{"compound": "V2Se", "space_group": "P4/nmm", "system": "substitutional tellurium impurity at the selenium site, on 1 of 8 sublattice sites", "method": "r2SCAN+rVV10", "substitution energy E_sub [eV]": 1.09}
{"compound": "D019 Ir3W", "space_group": "P63/mmc", "system": "substitutional cadmium impurity at the tungsten site, on 1 of 6 sublattice sites", "method": "N12", "remark": "doubtful: it includes the strain energy of another functional's geometry", "substitution energy E_sub [eV]": 1.61}
{"compound": "Sn5Ge7Si4", "space_group": "P3m1", "system": "substitutional lead impurity at the tin site (next to 3 Si and 1 Sn), on 1 of 15 sublattice sites", "method": "r2SCAN", "substitution energy E_sub [eV]": 0.55}
{"compound": "NiTiSc", "space_group": "Pnma", "system": "substitutional tantalum impurity at the scandium site, on 1 of 8 sublattice sites", "method": "N12", "substitution energy E_sub [eV]": 0.76}
{"compound": "Hf3ZrSe7Te", "space_group": "P3m1", "system": "Cl substituting for Se (site 5 of 7), 1 in 21", "method": "HSE06+D3(BJ)", "remark": "doubtful: it includes the strain energy of another functional's geometry", "substitution energy E_sub [eV]": -0.12}
{"compound": "Zn2Cd2Se3Te", "space_group": "R3m", "system": "substitutional copper impurity at the cadmium site (site 1 of 2), on 1 of 8 sublattice sites", "method": "BEEF-vdW", "remark": "doubtful: it includes the strain energy of another functional's geometry", "substitution energy E_sub [eV]": 1.38}
{"compound": "AlPtLa2", "space_group": "R3m", "system": "substitutional gallium impurity at the aluminum site, on 1 of 8 sublattice sites", "method": "r2SCAN+SOC", "remark": "doubtful: it includes the strain energy of another functional's geometry", "substitution energy E_sub [eV]": -0.22}
{"compound": "Zn2Hg2SeTe3", "space_group": "R3m", "system": "substitutional phosphorus impurity at the selenium site, on 1 of 4 sublattice sites", "method": "PBEsol", "substitution energy E_sub [eV]": 1.20}